compound; space group; case; theory; remark; Franck–Condon energy EFC in final charge state +1, from the ground-state geometry of initial charge state 0 [eV]; mean number of phonons emitted (Huang–Rhys factor) on relaxing in charge state +1 from the charge 0 geometry; effective vibrational quantum ħΩ at charge +1 along the generalized coordinate Q between charge states +1 and 0 [meV]; Franck–Condon energy EFC in final charge state 0, from the ground-state geometry of initial charge state +1 [eV]; mean number of phonons emitted (Huang–Rhys factor) on relaxing in charge state 0 from the charge +1 geometry; effective vibrational quantum ħΩ at charge 0 along the generalized coordinate Q between charge states +1 and 0 [meV]
monoclinic HfO2; P21/c; vacancy–silicon complex (v_O–Si_Hf), on the O site with 3 Hf neighbours at a mean 2.08 Å, net spin 1 μB at charge +1 and 0 μB at charge 0, in a metastable form at charge 0; r2SCAN; "one charge is never the lowest (negative U); such values missed their lab check"; 1.72; 49; 31; 1.05; 30; 29